Computed values

Q: What does HSE06 give for interstitial-type O defect near the boundary of non-crystalline HfO2 on non-crystalline SiO2 (1.8 Å into the amorphous HfO2 from interface 2, bonded to 4 Hf at charge +2, bonded to 2 Hf + 1 Si at charge -2) (remark: one site in one model; shallow levels aren't counted; includes a wider rearrangement of the stack; the defect moves or rebonds away from this site; its depth differs with its charge)?
A: The q(EF = E_VBM), a-HfO2 is 2 e and the thermodynamically stable charge state for EF at the a-HfO2 CBM is -2 e.

Q: What does r²SCAN give for oxygen vacancy (V_O) close to the interface between amorphous HfO2 and amorphous Al2O3 (z = 0.3 Å into a-Al2O3 (z = 0 at interface 2), bonding neighbors: 1 Al, 2 Hf) (remark: one site in one model; shallow levels aren't counted; the defect moves or rebonds away from this site; a lower structure may be missing)?
A: The q(EF = E_VBM), a-HfO2 is 2 e and the thermodynamically stable charge state for EF at the a-HfO2 CBM is 0.00 e.